Calculated properties

bare Cu(111), inhibitor layer of (dimethylamino)trimethylsilane (bound by SiMe3(NMe2) → SiC5H14N* + ½ H2), 1.48 nm² cell | optB88-vdW//r2SCAN+rVV10 (remark: r2SCAN+rVV10 missed its lab check on layers' densities and losses; the full layer is unfavourable at 200 °C and 100 Pa; the full layer's count is a toss-up; this layer may not form) | stepwise reaction energy per added molecule for a coverage increase from 2 to 2.7 molecules/nm²: 0.06 eV | stepwise reaction energy per added molecule for a coverage increase from 2.7 to 3.4 molecules/nm²: 1.54 eV
neutral O atom interacting with a neutral W atom in vacuum, pair energy minus the sum of the isolated-atom energies, lowest state found | scalar-relativistic MP2 (remark: not checked against measurements; lacks spin-orbit coupling, which matters here) | V(r = 1.4 Å): -4.437 eV | V(r = 1.5 Å): -6.640 eV
dangling bond of Si3≡C• type near the Al2O3/4H-SiC(0001) interface, 0.9 Å into the 4H-SiC from interface 2, the C face, (000-1), of 4H-SiC against Al2O3, total charge 0, reaction: C• + H2 → C-H + H | HISS (remark: one path at one site in one model; the released atom ends up bonded, not free; the same calculation in HSE06 missed its lab check) | initial-state energy, EIS, with the lone neutral dangling bond and H2 in the gas phase as the energy zero: 0.89 eV | relative energy of the transition state (zero: separated neutral dangling bond and H2 gas molecule): 0.99 eV | reaction energy from isolated reactants to isolated products: 0.22 eV
neutral Sr atom interacting with a neutral Y atom in vacuum, unrestricted formalism, lowest electronic state obtained | scalar-relativistic r2SCAN | expectation value of the S² operator with the atoms 2.2 Å apart: 3.77 | expectation value of the S² operator with the atoms 2.4 Å apart: 3.79 | expectation value of the S² operator with the atoms 2.6 Å apart: 3.96 | expectation value of the S² operator with the atoms 2.8 Å apart: 1.91 | expectation value of the S² operator with the atoms 3 Å apart: 1.94
the reaction CH3C(CH2)N* → CH3C(CH)N* + H* on Si-terminated Mo3Si(110) | harmonic transition-state theory on optB88-vdW//rev-vdW-DF2 (remark: the same calculation in rev-vdW-DF2 missed its lab check on barriers) | log₁₀ of the forward rate constant kf (s⁻¹) at 200 °C: 3.7 | log₁₀ of the forward rate constant kf (s⁻¹) at 300 °C: 5.3 | log₁₀ of the forward rate constant kf (s⁻¹) at 400 °C: 6.5 | log10 of the backward rate constant in site⁻¹ s⁻¹ at 300 °C and unit coverages: 6.2
Al(CH3)2Cl* on Al/Co-terminated CoAl(110) | rev-vdW-DF2 (remark: some starts fell apart, so it may be short-lived) | zero-point energy change on adsorption (ΔZPE): 0.01 eV | net atoms-in-molecules (AIM) charge of the adsorbate: -0.03 e | ΔΦ upon adsorption (1 adsorbate per 0.91 nm²): 0.11 eV | maximum harmonic vibrational wavenumber of the adsorbate: 2990 cm-1
polar Pca2₁ phase of HfO2 with 6.25 cat.% Y and compensating vacancies on 1.56% of O sites, (001) film, 0% biaxial strain, one Hf30Y2O63 SQS | r2SCAN+rVV10 | ECN(Y): 6.4 | mean Y bond length: 2.254 Å | ECN(Hf): 6.7 | mean Hf bond length: 2.129 Å | ECN(O): 3.4 | mean O bond length: 2.133 Å
gaseous ZnBrI, name: bromoiodozinc | binary-encounter-Bethe (BEB) theory on Hartree-Fock orbitals with an ωB97M-V threshold (remark: not checked against measurements) | electron-impact TICS at 10 eV: 0.0154 Å² | electron-impact TICS at 12 eV: 0.931 Å² | electron-impact TICS at 15 eV: 3.21 Å² | electron-impact TICS at 20 eV: 6.24 Å² | electron-impact TICS at 30 eV: 9.51 Å² | electron-impact TICS at 50 eV: 11.6 Å²
single W adatom on W(110) with a 3:1 W:Ga mixed surface layer | transition-state theory on r2SCAN+rVV10 (remark: not checked against measurements; the added element's arrangement is assumed; the prefactor is assumed, and may be tenfold off) | exchange rate per path with a surface atom at 25 °C: 1.3e-18 s⁻¹ | exchange rate per path with a surface atom at 100 °C: 1.4e-12 s⁻¹ | exchange rate per path with a surface atom at 250 °C: 1.1e-05 s⁻¹ | exchange rate per path with a surface atom at 400 °C: 0.075 s⁻¹
*CH3CH(CH3)CH2CH(CH3)CH3 → *CH3CH(CH3)CH2C(CH3)CH3 + *H over Ru(10-11) | RPBE//rev-vdW-DF2 (remark: not checked against measurements) | reaction energy with each species adsorbed separately: 0.45 eV
AlN(0001), with NH2 on three in four of the top Al atoms and NH3 on the rest, carrying the product of N-H* + Mo(NtBu)2(NMe2)2 → N-Mo(NtBu)2(NMe2)* + HNMe2, reaction Mo(NtBu)2(NMe2)* + H2 → MoH(NtBu)2* + HNMe2, 1.00 nm² surface unit cell, gas-phase pressure of 10 Pa | transition-state theory on HSE06-D3(BJ)//r2SCAN+rVV10 (remark: not checked against measurements; the adsorbed and transition states count from slightly different forms of the surface; the polar slab has an unscreened field; the precursor's own reaction is doubtful; the reference surface relaxed to a lower form) | Arrhenius activation energy of the surface reaction starting from the adsorbed state at 250 °C: 1.75 eV | log10 of the forward rate constant from the adsorbed state (s⁻¹) at 250 °C: -7.6
gaseous SbH2(NH2), name: amidodihydridoantimony | r2SCAN-D4//ωB97X-D3(BJ) (remark: not checked against measurements) | vertical IE: 9.34 eV | adiabatic IE: 8.39 eV
reaction Al(N(CH3)2)2(Cp)* → Al(N(CH3)2)(Cp)* + N(CH3)2* on Al-terminated θ-CuAl2(001) | rev-vdW-DF2 (remark: this method puts whole depositions too far uphill) | reaction energy with each species adsorbed separately: -0.01 eV
W_Ga with added H near the a-Al2O3/a-InGa3Zn2O8 interface, 0.6 Å from interface 1 on the amorphous InGa3Zn2O8 side | HISS (remark: one site in one model; includes a wider rearrangement of the stack; not checked against measurements) | H binding energy at fixed charge state q = +2 (free-atom reference, positive = bound): 2.61 eV | H binding energy at fixed charge state q = +1 (free-atom reference, positive = bound): 2.69 eV
Co(tmeda)Cl2 adsorbed on Co/Si-terminated CoSi(100), tmeda: tetramethylethylenediamine | optB88-vdW//rev-vdW-DF2 (remark: the same calculation in rev-vdW-DF2 missed its lab check) | adsorption energy E_ads (negative = bound): -3.66 eV | E_form (ref. Co(s), CH4(g), NH3(g), HCl(g), H2(g)): 1.17 eV
amorphous InGaZnO_x (In/Ga/Zn molar ratio 4/2/3), O atom (bonded to 3 In and 1 Zn; 2.90 Å from the defect) at interstitial H (charge -1; as H on metal; nearest metals Zn at 1.7 Å, Zn at 1.8 Å, In at 2.4 Å, In at 3.2 Å and Ga at 3.2 Å) | r²SCAN (remark: not checked against measurements; a learned potential made the glass; usually not the lowest form at this charge; includes a lasting rearrangement of the glass; without the cell's charged background, about 0.2 eV higher per unit of positive charge; with the core hole its sign may differ) | initial-state O 1s core-level binding energy shift relative to the O average in the defect-free film: -0.39 eV | initial-state O 1s core-level binding energy shift relative to the same atom in the defect-free structure: -0.16 eV
an extra Cu atom in amorphous SiO2, mean over cells' lowest sites | r2SCAN+rVV10 on r2SCAN geometries (remark: not checked against measurements; a learned potential made the glass) | (2+/1+) level relative to the valence band maximum: 0.29 eV | (1+/1−) level relative to the valence band maximum: 4.29 eV
clean (100) surface of TiN, MoCl5 adsorbed on a full inhibitor layer of butylamine (bound by BuNH2 → C4H10N* + ½ H2; 5.6 per nm²), 1.78 nm² surface unit cell | transition-state theory on rev-vdW-DF2//r2SCAN+rVV10 (remark: not checked against measurements; the adsorbed precursor is ionized, so this holds only at about one per cell; with estimated vibrations) | Ea(molecular desorption, 400 °C) in the Arrhenius rate law: 1.08 eV | log10(k_des/s⁻¹) for molecular desorption at 250 °C: 6.4 | log10(k_des/s⁻¹) for molecular desorption at 400 °C: 8.8 | log10(k_des/s⁻¹) for molecular desorption at 550 °C: 10.2
the gas-phase ion-pair formation e⁻ + Mo(NH2)4 → Mo(NH2)3⁺ + NH2⁻ + e⁻ | CCSD(T)//ωB97X-D3(BJ) (remark: not checked against measurements) | 0 K thermochemical threshold energy: 9.01 eV
gas-phase reaction BCl2Br → BCl2 + Br | ωB97M(2)//PBE0-D3(BJ) (remark: not checked against measurements) | ΔH_diss(298 K) of the bond: 419.5 kJ mol⁻¹
trisilylamine adsorbed on bare amorphous InGaZnO4, molecularly adsorbed at 0.86 per nm² | HSE06-D3//r2SCAN+rVV10 (remark: not checked against measurements; one small patch, and a learned potential made the glass; at best metastable, as a reacted form is lower in r2SCAN+rVV10) | adsorption energy (negative if bound): -2.01 eV
amorphous Al2O3 surface bearing 7.2 OH groups per nm², reaction O-H* + MoO2Cl2 → O-MoO2Cl* + HCl at a full inhibitor layer of ethanol (bound by EtOH + OH* → C2H5O* + H2O; 5.4 per nm²), 1.11 nm² surface unit cell, gas-phase pressure of 10 Pa | transition-state theory on HSE06-D3(BJ)//r2SCAN+rVV10 (remark: not checked against measurements; one patch of a glass that a learned potential made; the slab has a lower form; with estimated vibrations) | log10(net TOF / s⁻¹) at 250 °C, without competing reactions: 2.5 | log10(net TOF / s⁻¹) at 400 °C, without competing reactions: 1.7 | log10(net TOF / s⁻¹) at 550 °C, without competing reactions: 1.2
step c-[CH2CH2CHCHCH](ad) → CpH(ad) + H(ad) on the (0001) facet of Co | RPBE//rev-vdW-DF2 (remark: not checked against measurements) | reaction energy with each species adsorbed separately: -0.18 eV
gaseous CoBr(CO)3, name: bromotricarbonylcobalt | B2GP-PLYP-D3(BJ)//ωB97X-D3(BJ) (remark: not checked against measurements; the double hybrid and the other functionals disagree; a ground state's spin is unsure; spin-contaminated) | EA_v: 0.31 eV
alpha-quartz SiO2 [P3221], P on O's site, net spin 1 μB at charge +2 and 2 μB at charge +1, in a metastable form at charge +1 | HISS + one-dimensional multiphonon theory with HSE06 coupling (remark: it has rearranged away from the named sites; the carrier changes its orbital on the way; one vibration describes it poorly; other routes probably dominate; such values missed their lab check badly, and real capture can be far faster) | direct multiphonon electron capture cross-section at 300 K, charge state +2: 5.8e-22 cm²
dissociative (e,2e) reaction of gas-phase CHF2CN leading to neutral CF2CN and the H⁺ ion, parent molecule: difluoroacetonitrile | PBE0-D3(BJ)//ωB97X-D3(BJ) | 0 K thermochemical threshold energy: 17.46 eV
gas-phase reaction GaH(NMe2)2 → GaH(NMe2) + NMe2 | r2SCAN-D4//PBE0-D3(BJ) (remark: not checked against measurements) | ΔH_diss(298 K) of the bond: 285.5 kJ mol⁻¹
electron-induced heterolysis GaO(OH) → GaO⁺ + OH⁻ in the gas phase | ωB97M-V//ωB97X-D3(BJ) (remark: not checked against measurements; unsure, as CCSD(T) disagrees) | 0 K thermochemical threshold energy: 11.76 eV
MoOI2 adsorbed on Mo(110) precovered with 8.0 O per nm², 1.12 nm² cell | rev-vdW-DF2 (remark: the layer rearranges into a higher form than its reference, and a lower one may exist) | net atoms-in-molecules (AIM) charge of the adsorbate: -1.19 e | adsorption-induced work function shift Δφ: -0.50 eV | maximum harmonic vibrational wavenumber of the adsorbate: 519 cm-1
gas-phase dissociative ionization e⁻ + Ta(NtBu)H → Ta(NtBu)⁺ + H + 2 e⁻ | ωB97M-V//ωB97X-D3(BJ) (remark: not checked against measurements; a ground state's spin is unsure; spin-contaminated; lacks the spin-orbit correction) | 0 K thermochemical threshold energy: 9.42 eV
diamond cubic Si [Fd-3m], B on Si's site next to a vacancy of Si, charge -1, spin 1, about C3v symmetry, nucleus: Si with 4 Si at 2.36 to 2.37 Å, 2.37 Å from the atom with the most spin, mean of 6 alike | HSE (remark: the isotropic part lacks core polarization) | isotropic ²⁹Si hyperfine parameter A_iso: -10.9 MHz | ²⁹Si anisotropic hyperfine parameter b (with A∥ = a + 2b): -2.24 MHz
gaseous Ta(OEt)⁺, quartet, cation of: ethoxotantalum | ωB97X-D3(BJ) (remark: a ground state's spin is unsure) | Hirshfeld charge of the tantalum atom: 0.88 e | Hirshfeld fragment charge of the ethoxido ligand: 0.12 e | Hirshfeld atomic spin population of tantalum: 3.00 | Hirshfeld spin population ρs(OEt): 0.00